DFT results

r²SCAN+rVV10 predicts that the reaction Si-H + HBr → Si-Br + H2 of one molecule with one Si-H bond in a-SiC:H (42 at.% H, Si40C44H60) (for a single site chosen for its low-energy transition state, bond length 1.49 Å, the Si under attack bound to 1 H and 3 C and the departing H to 1 Si) (remark: not checked against measurements; the glass is a bond-switching model) has an energy of the pre-reaction complex relative to the gas-phase molecule and the bare glass of -0.01 eV.
r²SCAN on r²SCAN+rVV10 geometries gives the reaction Se-Se + HCl → Se-Cl + H-Se of one molecule with one Se-Se bond in a-As2Se3 (d(Se–Se) = 2.36 Å, site selected for a low-lying TS, attacked Se (1 Se + 1 As), leaving Se (1 Se + 1 As, at 99° to the bond)) (remark: not checked against measurements; a learned potential made the glass) an energy of the pre-reaction complex relative to the gas-phase molecule and the bare glass of 0.50 eV.